Simulation summary

| Formula | Space group | System | Method | Result |
|---|---|---|---|---|
| Au4Ag3Sn2 | C2/m | (110) slab, 7.7 Å slab | GGA-PBEsol | mean density of states in a window of roughly ±0.2 eV centred on EF 0.353 states/eV per atom |
| VReCoPt | P2/m | - | MACE-MPA-0 (machine-learned potential) | Hill-averaged shear modulus GH 136.8 GPa; E_VRH 351.3 GPa; VRH Poisson's ratio 0.284; longitudinal wave velocity of the polycrystalline aggregate 5.461 km s⁻¹; shear sound speed (polycrystalline) 3.001 km s⁻¹; elastic Debye temperature θD 419.1 K |